Simulation summary

| Compound | Symmetry | Theory | Result |
|---|---|---|---|
| Cr₂Rh₂N | No. 166 | r2SCAN meta-GGA | bare plasma frequency ωpl 3.44 eV; rms band velocity at the Fermi level 2.77 ×10⁵ m/s; product of resistivity and mean free path 13.4 ×10⁻¹⁶ Ω m²; smallest intraband plasma frequency 2.06 eV; ωp,max 3.95 eV; figure of merit ρλ along the optimal transport axis 11.0 ×10⁻¹⁶ Ω m² |
| AgZnIn | P4/nmm | r2SCAN meta-GGA | bare plasma frequency ωpl 7.11 eV; rms band velocity at the Fermi level 12.7 ×10⁵ m/s; product of resistivity and mean free path 12.9 ×10⁻¹⁶ Ω m²; smallest intraband plasma frequency 5.18 eV; ωp,max 7.89 eV; figure of merit ρλ along the optimal transport axis 10.8 ×10⁻¹⁶ Ω m² |
| HfTaCAs | No. 164 | r2SCAN meta-GGA | bare plasma frequency ωpl 3.23 eV; rms band velocity at the Fermi level 6.49 ×10⁵ m/s; product of resistivity and mean free path 31.7 ×10⁻¹⁶ Ω m²; smallest intraband plasma frequency 3.12 eV; ωp,max 3.29 eV; figure of merit ρλ along the optimal transport axis 30.1 ×10⁻¹⁶ Ω m² |
| Gd₃Co₂Ge₄ | No. 12 | r2SCAN meta-GGA | bare plasma frequency ωpl 2.04 eV; rms band velocity at the Fermi level 2.89 ×10⁵ m/s; product of resistivity and mean free path 36.7 ×10⁻¹⁶ Ω m²; smallest intraband plasma frequency 1.60 eV; ωp,max 2.37 eV; figure of merit ρλ along the optimal transport axis 29.9 ×10⁻¹⁶ Ω m² |
| Sc2Mo4Al3C3 | Cmcm | r2SCAN meta-GGA | bare plasma frequency ωpl 2.09 eV; rms band velocity at the Fermi level 1.99 ×10⁵ m/s; product of resistivity and mean free path 24.9 ×10⁻¹⁶ Ω m²; smallest intraband plasma frequency 1.80 eV; ωp,max 2.49 eV; figure of merit ρλ along the optimal transport axis 19.7 ×10⁻¹⁶ Ω m² |
| MgCu3 | Pm-3m | r2SCAN meta-GGA | bare plasma frequency ωpl 8.78 eV; rms band velocity at the Fermi level 11.3 ×10⁵ m/s; product of resistivity and mean free path 7.32 ×10⁻¹⁶ Ω m² |
| YCuGa₄ | No. 63 | r2SCAN meta-GGA | bare plasma frequency ωpl 4.86 eV; rms band velocity at the Fermi level 7.30 ×10⁵ m/s; product of resistivity and mean free path 16.4 ×10⁻¹⁶ Ω m²; smallest intraband plasma frequency 4.34 eV; ωp,max 5.28 eV; figure of merit ρλ along the optimal transport axis 14.4 ×10⁻¹⁶ Ω m² |
| Cu₁₅Zn | No. 123 | r2SCAN meta-GGA | bare plasma frequency ωpl 8.37 eV; rms band velocity at the Fermi level 10.4 ×10⁵ m/s; product of resistivity and mean free path 7.56 ×10⁻¹⁶ Ω m²; smallest intraband plasma frequency 8.32 eV; ωp,max 8.48 eV; figure of merit ρλ along the optimal transport axis 7.55 ×10⁻¹⁶ Ω m² |
| TlCuTeSe₃ | No. 63 | r²SCAN+rVV10 | bare plasma frequency ωpl 3.28 eV; rms band velocity at the Fermi level 5.68 ×10⁵ m/s; product of resistivity and mean free path 30.5 ×10⁻¹⁶ Ω m²; smallest intraband plasma frequency 1.56 eV; ωp,max 5.13 eV; figure of merit ρλ along the optimal transport axis 15.2 ×10⁻¹⁶ Ω m² |
| PbLa₃I₃ | No. 214 | r²SCAN+rVV10 | bare plasma frequency ωpl 1.64 eV; rms band velocity at the Fermi level 2.96 ×10⁵ m/s; product of resistivity and mean free path 58.2 ×10⁻¹⁶ Ω m² |
| HfRu₃B | No. 221 | r2SCAN meta-GGA | bare plasma frequency ωpl 4.48 eV; rms band velocity at the Fermi level 5.12 ×10⁵ m/s; product of resistivity and mean free path 13.3 ×10⁻¹⁶ Ω m² |
| BaAlSn2 | Cmcm | r2SCAN meta-GGA | bare plasma frequency ωpl 4.52 eV; rms band velocity at the Fermi level 8.02 ×10⁵ m/s; product of resistivity and mean free path 22.6 ×10⁻¹⁶ Ω m²; smallest intraband plasma frequency 1.17 eV; ωp,max 5.85 eV; figure of merit ρλ along the optimal transport axis 13.3 ×10⁻¹⁶ Ω m² |